Calculated properties

ZnC4H2O4 [C2/c], P substituting for C (next to 1 H), 12.5% P by evGW0@r2SCAN (remark: doubtful) → theoretical widest gap near the Fermi level 3.737 eV
GdAl3C3 [P63/mmc], neutral C-on-Al antisite (4-fold site), 42-atom cell by r2SCAN → density of states within about 0.4 eV of the Fermi level 0.066 states/eV per atom, spin polarisation near the Fermi level 38.99 %, net spin moment of the cell 42.89 μB, largest spin moment on one atom 7.039 μB
Au2Ba8P [C2/m, no. 12], (100) facet, d_slab = 6.6 Å by HSE06 → theoretical band gap 0.00 eV
Al3Cu4InLa3 [R3m, no. 160] by r2SCAN (remark: doubtful: it includes the strain energy of another functional's geometry) → formation energy -0.35 eV/atom
Mg2Ir2Si [P4/mbm] by HSE06 → density of states within about 0.4 eV of the Fermi level 0.306 states/eV per atom
Al3RhRu2 [P4/mmm, no. 123], Mn incorporated on the Rh sublattice (MnRh), site fraction 1/4 by r2SCAN → lattice constant a 2.997 Å, lattice constant c 8.917 Å, mean distance from the doped site to its 8 nearest neighbours 2.688 Å, change in volume per atom 0.908 %
beryllium diphosphide [P21/c, no. 14], (100) facet, d_slab = 7.9 Å by LDA → electron affinity 4.31 eV
NiPd3 [I4/mmm, no. 139], (100) facet, d_slab = 3.8 Å by vdW-DF-cx → net magnetic moment 0.46 μB/atom
C7Hf6Nb [R-3m, no. 166], neutral missing Hf atom (VHf) (site 3 of 3), 42-atom supercell, referenced to the pure elements by r2SCAN+rVV10 → formation energy 10.18 eV
Mo4NbRu2Ti [R-3m, no. 166], (10-10) facet, d_slab = 6.4 Å by HSE06 (remark: doubtful: it includes the strain energy of another functional's geometry) → surface energy 2.75 J/m2
Se4V3 [C2/m, no. 12], (110) facet, d_slab = 16.0 Å by PBEsol (remark: not the ground state) → mean distance to the nearest neighbour 2.414 Å, distance between the film's outermost nuclei 15.40 Å, shortest distance between two atoms 2.326 Å
Cd2Pb2S3Te [Pm, no. 6], neutral Te antisite on the S site (TeS) (site 2 of 3), 32-atom supercell, referenced to the pure elements by PET-MAD-S 1.6 (machine-learned potential) → formation energy 0.61 eV